HCOOH* → HCOO* + H* on Ir(211) precovered with 9.1 CO/nm², surface cell area 1.09 nm² by r2SCAN+rVV10//rev-vdW-DF2 (remark: the same calculation in rev-vdW-DF2 missed its lab check on clean surfaces' barriers; any barrier to entering the layer is left out) -> energy of the transition state relative to the gas-phase reactant -0.41 eV
the reaction SiH3CH3* → CH3* + SiH3* on Si-terminated C54-TiSi2(111) precovered with 10.3 Cl per nm², 1.36 nm² cell by RPBE//rev-vdW-DF2 (remark: the layer has a lower arrangement that the search missed; the barrier may be too high, as the path starts above the reactants' lowest state; the surface itself rearranges; counts from the reactant's rearranged layer; the top may be too high, as its layer is in a higher form than the reactant's; may include a further rebuilding of the surface) -> energy of the transition state relative to the gas-phase reactant 4.22 eV
step Rh(acac)3* → Rh(CH3C(O)CHC(CH2)O)(acac)2* + H* on the (111) face of rhodium precovered by 3.2 C2H5 adsorbates per nm², 1.57 nm² cell, acac: acetylacetonate by r2SCAN+rVV10//rev-vdW-DF2 (remark: the same calculation in rev-vdW-DF2 missed its lab check on clean surfaces' barriers; any barrier to entering the layer is left out; the slab's lower magnetic state isn't used) -> energy of the transition state relative to the gas-phase reactant -2.03 eV
SiH(CH3)3* → Si(CH3)3* + H* on Mo(110) precovered with 7.1 CH3/nm², surface cell area 1.12 nm² by RPBE//rev-vdW-DF2 (remark: any barrier to entering the layer is left out) -> energy of the transition state relative to the gas-phase reactant 1.72 eV
reaction Cu(hfac)(vtms)* → Cu(CF3C(O)CC(CF3)O)(vtms)* + H* on Al-terminated θ-CuAl2(001) precovered with 15.9 Al per nm², 1.83 nm² cell, hfac: hexafluoroacetylacetonate, vtms: vinyltrimethylsilane, SiC5H12 by r2SCAN+rVV10//rev-vdW-DF2 (remark: the same calculation in rev-vdW-DF2 missed its lab check on clean surfaces' barriers; the barrier may be far too high, as the path may not begin at the reactant's lowest pose) -> energy of the transition state relative to the gas-phase reactant -0.58 eV
elementary step (CH3)2NNH2* → N(CH3)2* + NH2* over Ru(0001) in the presence of 9.8 preadsorbed CO species per nm², surface cell area 1.02 nm² by r2SCAN+rVV10//rev-vdW-DF2 (remark: the same calculation in rev-vdW-DF2 missed its lab check on clean surfaces' barriers; the layer rearranges into a higher form than its reference, and a lower one may exist; any barrier to entering the layer is left out) -> energy of the transition state relative to the gas-phase reactant -0.60 eV
SiCl4* dissociation to SiCl3* + Cl* on the (111) face of Si-terminated NiSi2 carrying 5.2 CH2CHCH2 per nm², surface cell area 1.15 nm² by optB88-vdW//rev-vdW-DF2 (remark: the same calculation in rev-vdW-DF2 missed its lab check on clean surfaces' barriers; the layer has a lower arrangement that the search missed; the surface itself rearranges; the search may have missed a lower arrangement of the layer; the barrier may be too low, as DFT didn't follow the whole path) -> energy of the transition state relative to the gas-phase reactant 1.58 eV
reaction PtCl2(CO)2* → PtCl2(CO)* + CO* on Si-terminated PtSi(011) (axes b < a < c) precovered with 5.7 I per nm², surface cell area 1.58 nm² by RPBE//rev-vdW-DF2 (remark: the surface itself rearranges; the layer rearranges into a higher form than its reference, and a lower one may exist; getting through the layer probably has a higher barrier; only an estimate, as no saddle converged) -> energy of the transition state relative to the gas-phase reactant 2.95 eV